DFT results

compound	system	functional	remark	result
Be-doped GaAlAs2 (P-4m2, 3.12% of Al sites substituted, 3.4×10²⁰ cm⁻³)	ordered alloy, neutral dopants in a periodic supercell, undoped r2SCAN lattice parameters, without SOC	LAK on r²SCAN geometries	the same calculation in HSE06 missed its lab check	calculated shift in band-gap energy when the undoped host is given as many holes, balanced by a uniform negative background charge 0.004 eV; increase in the optical gap ΔEg,opt (undoped host, equal hole density in jellium) 0.156 eV; hole optical mass in the jellium-doped pure host at equal carrier density 0.484 m0; unscreened free-carrier plasma energy of the dopant-free host under p-type jellium doping to the same carrier concentration 0.988 eV
Ge (Fd-3m) with V on 1.56% of the Ge sites (6.8×10²⁰ cm⁻³)	periodic array of neutral dopants, at the undoped r2SCAN lattice, no spin-orbit coupling, conduction band edge taken at L	LAK on r²SCAN geometries	the same calculation in HSE06 missed its lab check	calculated shift in band-gap energy when the undoped host is given as many holes, balanced by a uniform negative background charge 0.003 eV; increase in the optical gap ΔEg,opt (undoped host, equal hole density in jellium) 0.581 eV; hole optical mass in the jellium-doped pure host at equal carrier density 0.297 m0; unscreened free-carrier plasma energy of the dopant-free host under p-type jellium doping to the same carrier concentration 1.78 eV
AlP (F-43m) with Mg replacing 3.12% of the Al atoms (7.6×10²⁰ cm⁻³)	neutral dopants in a periodic supercell, undoped r2SCAN lattice parameters, without SOC	TASK on r²SCAN geometries	the same calculation in HSE06 missed its lab check	calculated shift in band-gap energy when the undoped host is given as many holes, balanced by a uniform negative background charge 0.030 eV; hole optical mass in the jellium-doped pure host at equal carrier density 0.633 m0; unscreened free-carrier plasma energy of the dopant-free host under p-type jellium doping to the same carrier concentration 1.29 eV
substitutionally Al-doped Zn2SnO4 (P4122) (12.5% of Zn sites, 3.1×10²¹ cm⁻³)	charge-neutral periodic doping, site bonded to 6 oxygen atoms, cell fixed to the undoped r2SCAN lattice, no spin-orbit interaction	r2SCAN	the same calculation in HSE06 missed its lab check	calculated band gap change of the undoped host at the same electron concentration in a jellium background -0.042 eV; optical gap widening in a charged cell of the undoped host with as many extra electrons and a uniform positive background 1.892 eV; m*_opt (undoped host + jellium, same electron concentration) 0.585 m0; bare free-carrier plasmon energy of the impurity-free host with the same number of added electrons in jellium 2.70 eV
AlP (F-43m) with S on 3.12% of the P sites (7.6×10²⁰ cm⁻³)	periodic array of neutral dopants, at the undoped r2SCAN lattice, no spin-orbit coupling	r2SCAN	the same calculation in HSE06 missed its lab check	calculated band gap change of the undoped host at the same electron concentration in a jellium background -0.011 eV; m*_opt (undoped host + jellium, same electron concentration) 0.421 m0; bare free-carrier plasmon energy of the impurity-free host with the same number of added electrons in jellium 1.58 eV
GaP (F-43m) with Zn replacing 3.12% of the Ga atoms (7.7×10²⁰ cm⁻³)	neutral dopants in a periodic supercell, undoped r2SCAN lattice parameters, without SOC	HSE06 on r²SCAN geometries	this method missed its lab check	calculated shift in band-gap energy when the undoped host is given as many holes, balanced by a uniform negative background charge 0.001 eV; hole optical mass in the jellium-doped pure host at equal carrier density 0.449 m0; unscreened free-carrier plasma energy of the dopant-free host under p-type jellium doping to the same carrier concentration 1.54 eV
GaSb (F-43m) with Hg replacing 3.12% of the Ga atoms (5.5×10²⁰ cm⁻³)	neutral dopant repeated periodically, cell clamped at the dopant-free r2SCAN+rVV10 lattice, SO coupling ignored	r2SCAN	the same calculation in HSE06 missed its lab check	calculated shift in band-gap energy when the undoped host is given as many holes, balanced by a uniform negative background charge 0.001 eV; increase in the optical gap ΔEg,opt (undoped host, equal hole density in jellium) 0.487 eV; hole optical mass in the jellium-doped pure host at equal carrier density 0.321 m0; unscreened free-carrier plasma energy of the dopant-free host under p-type jellium doping to the same carrier concentration 1.54 eV
substitutionally F-doped Zn2SnO4 (P4122) (6.25% of O sites, 3.1×10²¹ cm⁻³)	dopants neutral and periodically repeated, neighbours 3 Zn and 1 Sn, cell held at the undoped r2SCAN lattice, Wyckoff site symmetry 1, SOC off	r2SCAN	the same calculation in HSE06 missed its lab check; another form is close in energy, and other methods may prefer it	calculated band gap change of the undoped host at the same electron concentration in a jellium background -0.042 eV; optical gap widening in a charged cell of the undoped host with as many extra electrons and a uniform positive background 1.892 eV; m*_opt (undoped host + jellium, same electron concentration) 0.585 m0; bare free-carrier plasmon energy of the impurity-free host with the same number of added electrons in jellium 2.70 eV
GaP (F-43m) with S replacing 3.12% of the P atoms (7.7×10²⁰ cm⁻³)	neutral dopants in a periodic supercell, undoped r2SCAN lattice parameters, without SOC	LAK on r²SCAN geometries	the same calculation in HSE06 missed its lab check	calculated band gap change of the undoped host at the same electron concentration in a jellium background 0.000 eV
BAs (F-43m) with Zn on 1.56% of the B sites (5.7×10²⁰ cm⁻³)	periodic array of neutral dopants, at the undoped r2SCAN lattice, no spin-orbit coupling	LAK on r²SCAN geometries	the same calculation in HSE06 missed its lab check	calculated shift in band-gap energy when the undoped host is given as many holes, balanced by a uniform negative background charge 0.009 eV; hole optical mass in the jellium-doped pure host at equal carrier density 0.338 m0; unscreened free-carrier plasma energy of the dopant-free host under p-type jellium doping to the same carrier concentration 1.53 eV
rhombohedral (R3m) InGaZnO4 in which 4% of the Zn is replaced by Sn ([Sn] = 4.9×10²⁰ cm⁻³)	ordered uncharged dopants in a crystal with separate gallium and zinc layers, r2SCAN-optimized lattice of the undoped material, spin-orbit effects ignored	TASK on r²SCAN geometries	the same calculation in HSE06 missed its lab check	calculated band gap change of the undoped host at the same electron concentration in a jellium background -0.027 eV; optical gap widening in a charged cell of the undoped host with as many extra electrons and a uniform positive background 1.041 eV; m*_opt (undoped host + jellium, same electron concentration) 0.417 m0; bare free-carrier plasmon energy of the impurity-free host with the same number of added electrons in jellium 1.80 eV
GaN (P63mc) with Hf on 1.39% of the Ga sites (6.1×10²⁰ cm⁻³)	periodic array of neutral dopants, at the undoped r2SCAN lattice, no spin-orbit coupling	TASK on r²SCAN geometries	the same calculation in HSE06 missed its lab check	calculated band gap change of the undoped host at the same electron concentration in a jellium background -0.024 eV; optical gap widening in a charged cell of the undoped host with as many extra electrons and a uniform positive background 1.050 eV; m*_opt (undoped host + jellium, same electron concentration) 0.362 m0; bare free-carrier plasmon energy of the impurity-free host with the same number of added electrons in jellium 1.53 eV
cubic SrTiO3 (Pm-3m) doped with Cl on 1.23% of the O sites (6.2×10²⁰ cm⁻³)	neutral dopants in a periodic supercell, undoped r2SCAN lattice parameters, without SOC	LAK on r²SCAN geometries	the same calculation in HSE06 missed its lab check; forms that distort the whole host were lower	calculated band gap change of the undoped host at the same electron concentration in a jellium background 0.053 eV; m*_opt (undoped host + jellium, same electron concentration) 0.750 m0; bare free-carrier plasmon energy of the impurity-free host with the same number of added electrons in jellium 1.07 eV
GaAlAs2 (space group P-4m2) with 6.25% of the As atoms replaced by C (1.4×10²¹ cm⁻³)	ordered alloy, neutral dopants in a periodic supercell, undoped r2SCAN lattice parameters, without SOC	LAK on r²SCAN geometries	the same calculation in HSE06 missed its lab check	calculated shift in band-gap energy when the undoped host is given as many holes, balanced by a uniform negative background charge 0.018 eV; increase in the optical gap ΔEg,opt (undoped host, equal hole density in jellium) 0.340 eV; hole optical mass in the jellium-doped pure host at equal carrier density 0.529 m0; unscreened free-carrier plasma energy of the dopant-free host under p-type jellium doping to the same carrier concentration 1.89 eV